amorphous InGaO_x (In/Ga = 1/2), O atom (bonded to 1 In and 2 Ga; 3.92 Å from the defect) at an O vacancy (charge +2; the missing O was bonded to 3 Ga; nearest metals Ga at 1.9 Å, Ga at 2.1 Å, Ga at 2.4 Å, Ga at 3.1 Å and In at 3.3 Å); LAK on r2SCAN geometries (remark: such values missed their lab check; a learned potential made the glass); nuclear quadrupole coupling constant C_Q of ¹⁷O 5.61 MHz
amorphous InZnO_x (In/Zn = 1/3), O atom (bonded to 2 In and 2 Zn; 3.93 Å from the defect) at an O vacancy holding one H (charge -1; as H on metal; the missing O was bonded to 3 In and 1 Zn; nearest metals In at 1.6 Å, In at 2.0 Å, Zn at 2.3 Å, In at 2.7 Å and In at 3.6 Å); LAK on r2SCAN geometries (remark: such values missed their lab check; a learned potential made the glass; it may ionize in a larger cell; metals trap two of the electrons, and in HSE06 such forms are almost never as stable as charge +1); nuclear quadrupole coupling constant C_Q of ¹⁷O 2.74 MHz
non-crystalline In–Ga–Zn oxide with [In]:[Ga]:[Zn] = 2:3:1, O atom (bonded to 3 In and 1 Ga; 4.00 Å from the defect) at interstitial H (charge -1; as a hydroxyl; nearest metals Ga at 2.6 Å, Ga at 2.6 Å, Ga at 2.8 Å, Ga at 3.4 Å and Zn at 3.4 Å); r2SCAN meta-GGA (remark: such values missed their lab check; a learned potential made the glass; it may ionize in a larger cell; metals trap two of the electrons, and in HSE06 such forms are almost never as stable as charge +1; the sign means little, as η is near 1); nuclear quadrupole coupling constant C_Q of ¹⁷O 2.68 MHz; electric-field-gradient (EFG) asymmetry η 0.94
non-crystalline In–Ga–Zn oxide with [In]:[Ga]:[Zn] = 1:1:2, O atom (bonded to 2 Ga and 1 Zn; 3.37 Å from the defect) at interstitial H (charge -1; as H on metal; nearest metals Zn at 1.7 Å, Ga at 1.7 Å, Zn at 2.6 Å, Ga at 3.2 Å and In at 3.3 Å); r2SCAN meta-GGA (remark: such values missed their lab check; a learned potential made the glass; usually not the lowest form at this charge; includes a lasting rearrangement of the glass); nuclear quadrupole coupling constant C_Q of ¹⁷O 5.35 MHz; electric-field-gradient (EFG) asymmetry η 0.17
amorphous In-Ga-Zn oxide (In:Ga:Zn = 1:2:1), O atom (bonded to 2 In, 1 Ga and 1 Zn; 3.12 Å from the defect) at an O vacancy holding one H (charge +1; as H on metal; the missing O was bonded to 2 Ga and 1 Zn; nearest metals Ga at 1.7 Å, Zn at 2.2 Å, Ga at 2.9 Å, Ga at 3.0 Å and Zn at 3.3 Å); LAK on r2SCAN geometries (remark: such values missed their lab check; a learned potential made the glass; includes a lasting rearrangement of the glass); nuclear quadrupole coupling constant C_Q of ¹⁷O 4.35 MHz
amorphous InZnO_x (In/Zn = 1/2), O atom (bonded to 3 In and 1 Zn; 2.94 Å from the defect) at an O vacancy (charge 0; the missing O was bonded to 5 Zn; nearest metals Zn at 1.7 Å, Zn at 1.8 Å, Zn at 2.0 Å, Zn at 2.1 Å and Zn at 2.5 Å); HSE06 on r2SCAN geometries (remark: such values missed their lab check; a learned potential made the glass; it may ionize in a larger cell); nuclear quadrupole coupling constant C_Q of ¹⁷O 2.54 MHz
amorphous InGaZnO4 generated with a cooling rate of 3 K/ps, O atom (bonded to 2 In and 1 Ga; 3.37 Å from the defect) at an O vacancy holding one H (charge -1; as H on metal; the missing O was bonded to 2 In and 1 Zn; nearest metals In at 1.8 Å, In at 1.9 Å, Zn at 2.2 Å, Ga at 3.3 Å and Zn at 3.5 Å); r2SCAN meta-GGA (remark: such values missed their lab check; a learned potential made the glass; it may ionize in a larger cell; metals trap two of the electrons, and in HSE06 such forms are almost never as stable as charge +1); nuclear quadrupole coupling constant C_Q of ¹⁷O 5.59 MHz; electric-field-gradient (EFG) asymmetry η 0.45
non-crystalline In–Ga–Zn oxide with [In]:[Ga]:[Zn] = 3:1:1, O atom (bonded to 2 In and 2 Ga; 2.57 Å from the defect) at interstitial H (charge +1; as a hydroxyl; nearest metals Ga at 2.4 Å, In at 2.6 Å, Ga at 2.6 Å, In at 2.9 Å and In at 2.9 Å); HSE06 on r2SCAN geometries (remark: such values missed their lab check; a learned potential made the glass); nuclear quadrupole coupling constant C_Q of ¹⁷O 2.20 MHz
non-crystalline In–Ga–Zn oxide with [In]:[Ga]:[Zn] = 2:1:3, O atom (bonded to 1 Ga and 2 Zn at 1.79 to 1.94 Å), quenched, defect-free, sample ID 4; r2SCAN with semicore states (remark: such values missed their lab check; a learned potential made the glass); nuclear quadrupole coupling constant C_Q of ¹⁷O 4.58 MHz
non-crystalline In–Ga–Zn oxide with [In]:[Ga]:[Zn] = 3:2:1, O atom (bonded to 2 In and 2 Ga; 2.58 Å from the defect) at an O vacancy holding one H (charge +1; as H on metal; the missing O was bonded to 1 In, 2 Ga and 1 Zn; nearest metals Ga at 1.8 Å, In at 2.0 Å, Ga at 2.6 Å, Zn at 3.1 Å and Ga at 3.2 Å); HSE06 on r2SCAN geometries (remark: such values missed their lab check; a learned potential made the glass); nuclear quadrupole coupling constant C_Q of ¹⁷O 2.22 MHz
non-crystalline In–Ga–Zn oxide with [In]:[Ga]:[Zn] = 1:4:1, O atom (bonded to 2 In and 1 Ga at 1.89 to 2.16 Å), quenched, defect-free, sample ID 4; LAK on r2SCAN geometries (remark: such values missed their lab check; a learned potential made the glass); nuclear quadrupole coupling constant C_Q of ¹⁷O 4.68 MHz
non-crystalline In–Ga–Zn oxide with [In]:[Ga]:[Zn] = 10:1:1, O atom (bonded to 4 In at 2.11 to 2.27 Å) (the higher in coupling of 2 such), quenched, defect-free, sample ID 5; LAK on r2SCAN geometries (remark: such values missed their lab check; a learned potential made the glass; the sign means little, as η is near 1); nuclear quadrupole coupling constant C_Q of ¹⁷O 2.88 MHz
non-crystalline In–Ga–Zn oxide with [In]:[Ga]:[Zn] = 3:1:2, O atom (bonded to 1 In, 1 Ga and 1 Zn; 3.45 Å from the defect) at an O vacancy holding one H (charge -1; as H on metal; the missing O was bonded to 1 In and 2 Zn; nearest metals Zn at 1.8 Å, Zn at 2.0 Å, In at 2.1 Å, In at 3.3 Å and Ga at 3.4 Å); r2SCAN meta-GGA (remark: such values missed their lab check; a learned potential made the glass; it may ionize in a larger cell; metals trap two of the electrons, and in HSE06 such forms are almost never as stable as charge +1); nuclear quadrupole coupling constant C_Q of ¹⁷O 4.41 MHz; electric-field-gradient (EFG) asymmetry η 0.84
In2O3 in the amorphous state, O atom (neighbours In at 2.09 Å (which has 6 O), In at 2.12 Å (6 O), In at 2.19 Å (5 O); 3.82 Å from the defect) at interstitial H (charge -1; as H on metal; nearest metals In at 1.9 Å, In at 2.1 Å, In at 2.9 Å, In at 3.3 Å and In at 3.4 Å); LAK on r2SCAN geometries (remark: such values missed their lab check; a learned potential made the glass; usually not the lowest form at this charge); nuclear quadrupole coupling constant C_Q of ¹⁷O 3.53 MHz; electric-field-gradient (EFG) asymmetry η 0.59
amorphous InGaO_x (In/Ga = 1/1), O atom (bonded to 1 In and 2 Ga at 1.85 to 2.17 Å), quenched, defect-free, sample ID 6; r2SCAN with semicore states (remark: such values missed their lab check; a learned potential made the glass); nuclear quadrupole coupling constant C_Q of ¹⁷O 3.86 MHz
amorphous In-Ga oxide (In:Ga = 1:5), O atom (bonded to 1 In and 2 Ga at 1.89 to 2.17 Å), defect-free, quenched sample 4; LAK on r2SCAN geometries (remark: such values missed their lab check; a learned potential made the glass); nuclear quadrupole coupling constant C_Q of ¹⁷O 3.54 MHz
amorphous InZnO_x (In/Zn = 5/1), O atom (bonded to 4 In; 2.75 Å from the defect) at interstitial H (charge -1; as a hydroxyl; nearest metals In at 2.4 Å, Zn at 2.5 Å, In at 2.7 Å, In at 2.9 Å and In at 2.9 Å); r2SCAN meta-GGA (remark: such values missed their lab check; a learned potential made the glass; it may ionize in a larger cell; metals trap two of the electrons, and in HSE06 such forms are almost never as stable as charge +1); nuclear quadrupole coupling constant C_Q of ¹⁷O -1.57 MHz; electric-field-gradient (EFG) asymmetry η 0.54
non-crystalline In–Ga–Zn oxide with [In]:[Ga]:[Zn] = 1:1:4, O atom (bonded to 1 In and 3 Zn; 2.96 Å from the defect) at interstitial H (charge -1; as H on metal; nearest metals Zn at 1.7 Å, In at 2.0 Å, Zn at 2.8 Å, In at 3.3 Å and Zn at 3.4 Å); LAK on r2SCAN geometries (remark: such values missed their lab check; a learned potential made the glass; usually not the lowest form at this charge); nuclear quadrupole coupling constant C_Q of ¹⁷O -2.98 MHz
amorphous In-Ga oxide (In:Ga = 2:1), O atom (bonded to 3 In; 1.80 Å from the defect) at interstitial H (charge +1; as a hydroxyl; nearest metals In at 2.5 Å, In at 2.5 Å, In at 2.8 Å, In at 3.0 Å and In at 3.1 Å); r2SCAN meta-GGA (remark: such values missed their lab check; a learned potential made the glass; the sign means little, as η is near 1); nuclear quadrupole coupling constant C_Q of ¹⁷O 2.71 MHz; electric-field-gradient (EFG) asymmetry η 1
non-crystalline In–Ga–Zn oxide with [In]:[Ga]:[Zn] = 4:1:1, O atom (bonded to 3 In and 1 Ga; to 2 In and 2 Ga without the defect; 2.36 Å from the defect) at an O vacancy (charge +2; the missing O was bonded to 3 In; nearest metals In at 2.3 Å, In at 2.5 Å, In at 2.8 Å, In at 3.0 Å and In at 3.1 Å); HSE06 on r2SCAN geometries (remark: such values missed their lab check; a learned potential made the glass); nuclear quadrupole coupling constant C_Q of ¹⁷O 3.37 MHz
amorphous In-Ga-Zn oxide (In:Ga:Zn = 2:1:2), O atom (bonded to 3 In; 3.52 Å from the defect) at an O vacancy (charge 0; the missing O was bonded to 2 In and 1 Ga; nearest metals In at 1.5 Å, In at 2.0 Å, Ga at 2.1 Å, Ga at 3.2 Å and Zn at 3.4 Å); LAK on r2SCAN geometries (remark: such values missed their lab check; a learned potential made the glass); nuclear quadrupole coupling constant C_Q of ¹⁷O 3.95 MHz
amorphous InZnO_x (In/Zn = 2/1), O atom (bonded to 2 In and 2 Zn at 1.95 to 2.22 Å), quenched, defect-free, sample ID 8; r2SCAN with semicore states (remark: such values missed their lab check; a learned potential made the glass); nuclear quadrupole coupling constant C_Q of ¹⁷O 2.39 MHz
amorphous GaZnO_x (Ga/Zn = 2/1), O atom (bonded to 2 Ga and 1 Zn at 1.84 to 1.94 Å) (the 3rd highest in coupling of 3 such), quenched, defect-free, sample ID 5; r2SCAN with semicore states (remark: such values missed their lab check; a learned potential made the glass); nuclear quadrupole coupling constant C_Q of ¹⁷O 3.95 MHz
amorphous In-Zn oxide (In:Zn = 1:1), O atom (bonded to 2 In and 1 Zn at 1.95 to 2.15 Å), defect-free, quenched sample 5; LAK on r2SCAN geometries (remark: such values missed their lab check; a learned potential made the glass); nuclear quadrupole coupling constant C_Q of ¹⁷O 2.70 MHz